Calculated properties

| formula | symmetry | method | remark | net magnetization [μB per atom] |
|---|---|---|---|---|
| orthorhombic ReO$_{2}$ | - | DFT-r2SCAN | - | 0.00 |
| stibiotantalite (TaSbO$_{4}$) | - | DFT-HSE06 | - | 0.00 |
| BaLaHOF2 | R-3m | r2SCAN+rVV10 | - | 0.00 |
| K$_{3}$GeTe$_{3}$ | C2/c | r2SCAN+rVV10 | - | 0.00 |
| BaSrSn2S4 | Pc | r2SCANh | - | 0.00 |
| Bi4Ti9O18 | P-1 | DFT-r2SCAN | - | 0.00 |
| Ca3Ni20As6 | Fm-3m | DFT-r2SCAN | - | 0.00 |
| Ag$_{2}$SiO$_{3}$ | Cmc2$_{1}$ | HSE06+D3 | - | 0.00 |
| Ru$_{21}$Ba | P$\bar{6}$2m | DFT-r2SCAN | - | 0.00 |
| scheelite-type MoSrO$_{4}$ | - | DFT-r2SCAN | - | 0.00 |
| Mo$_{2}$KO$_{4}$ | P$\bar{1}$ | DFT-r2SCAN | - | 0.00 |
| LaNi3In2 | P6/mmm | DFT-r2SCAN | - | 0.00 |
| NiHfO4 | P2/c | DFT-r2SCAN | - | 0.00 |
| ThMn$_{7}$Y$_{7}$CaO$_{24}$ | P1 | r2SCANh | - | 0.70 |
| Cs3VMo2(SO4)6 | P-3 | PBE0 | the magnetic order is undecided | 0.22 |
| Pd$_{2}$MgY | Fm$\bar{3}$m | DFT-r2SCAN | - | 0.00 |